compound & symmetry & system & theory & result \\
\hline
chalcopyrite ZnGeSb2 & I-42d & interstitial Ga & the study of a defect (r²SCAN, against HSE06's band edges) & defect formation enthalpy at mid-gap E$_{F}$ under the growth conditions most favourable to the defect 1.84 eV; interstitial E$_{f}$ at E$_{F}$ = E$_{g}$/2 (elemental chemical potential) 1.51 eV \\
rhombohedral BiAlO$_{3}$ & R3c & Al monovacancy & the study of a defect (r²SCAN, against HSE06's band edges) & defect formation enthalpy at mid-gap E$_{F}$ under the growth conditions most favourable to the defect 1.14 eV \\